Computed values

[r²SCAN] Al4CS2O2 (Cmc21) (remark: doubtful: the cell and its end members may not have kept one structure): mixing energy relative to Al₄CO₄ and Al₄CS₄ in the Cmc21 structure = 115.4 meV per atom